1. MoCp(CO)2(NO) adsorbed on Mo(110) precovered with 9.1 NH per nm², lateral cell area: 1.75 nm²: rev-vdW-DF2 minimum Mo(ads)-Mo(surf) bond distance 2.76 Å, d(C_ads–Mo_surf), shortest 2.13 Å, d(O_ads–Mo_surf), shortest 2.11 Å, d(N_ads–Mo_surf), shortest 2.08 Å, longest Mo-C bond length in the adsorbate 2.38 Å, maximum C–C bond distance in the adsorbate 1.43 Å
2. β-Si3N4(0001) with 6.0 NH2 and 6.0 NH per nm², band of the bend of NH bonded to two Si (the 3rd highest in wavenumber of 3 such; one mode per cell) at the reacting site after the step N-H* + SiMe3Cl → N-SiMe2Cl* + CH4, 1.5 nm² cell: HSE06-D3(BJ) (remark: not checked against measurements; the product may have lower forms) IR intensity per cell with the field normal to the surface 1.1 km/mol
3. Ir(111) with a quarter monolayer of O adsorbed at fcc hollows in a (2×2) pattern, Cl atom (bonded to 3 Ir of the surface) of reacted ClF3 (split into Cl (on Ir) and 3 × F (on Ir)), adsorbed at an areal density of 0.98/nm²: RPBE ΔSCF on r2SCAN+rVV10 geometries (remark: its lab check passed, but had no case like this; other products may be lower) Cl 2p3/2 core-level binding energy (CLBE, Fermi-level reference, aligned to one measured peak) 198.13 eV
4. 2H-WSe2 in P63/mmc, Re on W's site: hybrid DFT (HSE06) (remark: a charge may not be stable) lowest thermodynamically stable charge state -1 e
5. reaction Rh(PF3)* → Rh* + PF3* on Si-terminated MnP-type RhSi(011) (axes b < a < c): harmonic transition-state theory on RPBE//rev-vdW-DF2 log10 of the forward rate constant in s⁻¹ at 200 °C -5.0, log10 of the forward rate constant in s⁻¹ at 300 °C -2.0, log10 of the forward rate constant in s⁻¹ at 400 °C 0.2, log10 of the reverse rate constant in s⁻¹ at 300 °C, per site at unit coverages 4.6
6. gas-phase ligand exchange Ir(acac)(CO)2 + Zn(C2H5)2 → Ir(C2H5)(CO)2 + Zn(C2H5)(acac), acac: acetylacetonate: ωB97M-V//ωB97X-D3(BJ) (remark: not checked against measurements) molar reaction enthalpy ΔrH at T = 298 K 18.6 kJ mol⁻¹, ΔG_rxn (100 °C, 1 bar) 15.7 kJ mol⁻¹, ΔG_rxn (200 °C, 1 bar) 14.7 kJ mol⁻¹, ΔG_rxn (300 °C, 1 bar) 13.7 kJ mol⁻¹, ΔG_rxn (400 °C, 1 bar) 12.7 kJ mol⁻¹
7. SiO2(101) surface (α-cristobalite) bearing 4.9 OH/nm² as single silanols, reaction O-HfBr3* + H2O → O-HfBr2(OH)* + HBr (co-reactant's ligand exchange; following O-H* + HfBr4 → O-HfBr3* + HBr; the grafted Hf is bonded to one O and one OH of the surface), lateral cell area of 1.63 nm²: transition-state theory on ωB97M-V//r2SCAN+rVV10 (remark: r2SCAN+rVV10 missed its lab check on barriers; the products lie above the transition state) log10 of the gas-surface reaction rate in s⁻¹ per free site at a reactant gas pressure of 1 Torr and 200 °C 3.0, log10 of the gas-surface reaction rate in s⁻¹ per free site at a reactant gas pressure of 1 Torr and 300 °C 3.1, log10 of the gas-surface reaction rate in s⁻¹ per free site at a reactant gas pressure of 1 Torr and 400 °C 3.2, base-10 logarithm of the rate constant (s⁻¹) at 100 °C, with the adsorbed state as the initial state 1.3, base-10 logarithm of the rate constant (s⁻¹) at 200 °C, with the adsorbed state as the initial state 4.0, base-10 logarithm of the rate constant (s⁻¹) at 300 °C, with the adsorbed state as the initial state 5.8
8. neutral W atom interacting with a neutral Hg atom in vacuum, zero of energy at infinitely separated atoms, lowest electronic state obtained: scalar-relativistic LDA (remark: not checked against measurements) interatomic potential at 1 Å 324.1 eV, interatomic potential at 1.1 Å 203.5 eV